{"formula": "Cl2HLa", "sg": "#194", "xc": "the Bethe-Salpeter equation for an X-ray absorption spectrum (on r²SCAN's bands)", "Cl K-edge XANES first-peak cross section (BSE) [Mb]": 0.19}
{"formula": "Ca2CuO2Cl", "sg": "R-3m", "xc": "the Bethe-Salpeter equation for an X-ray absorption spectrum (on r²SCAN's bands)", "Cl K-edge XANES first-peak cross section (BSE) [Mb]": 0.28}
{"formula": "caesium dichloroiodide", "sg": "#166", "xc": "the Bethe-Salpeter equation for an X-ray absorption spectrum (on r²SCAN's bands)", "Cl K-edge XANES first-peak cross section (BSE) [Mb]": 0.22}
{"formula": "cubic potassium hexachlorotellurate(IV)", "xc": "the Bethe-Salpeter equation for an X-ray absorption spectrum (on r²SCAN's bands)", "Cl K-edge XANES first-peak cross section (BSE) [Mb]": 0.21}
{"formula": "Cl3InZn", "sg": "#1", "xc": "the Bethe-Salpeter equation for an X-ray absorption spectrum (on r²SCAN's bands)", "remark": "at one of Cl's 6 sites", "Cl K-edge XANES first-peak cross section (BSE) [Mb]": 0.23}
{"formula": "Cl3Nd5O10Te2", "sg": "#12", "xc": "the Bethe-Salpeter equation for an X-ray absorption spectrum (on r²SCAN's bands)", "remark": "at one of Cl's 2 sites", "Cl K-edge XANES first-peak cross section (BSE) [Mb]": 0.19}
{"formula": "K2CuCl5", "sg": "I4mm", "xc": "the Bethe-Salpeter equation for an X-ray absorption spectrum (on r²SCAN's bands)", "remark": "at one of Cl's 2 sites", "Cl K-edge XANES first-peak cross section (BSE) [Mb]": 0.15}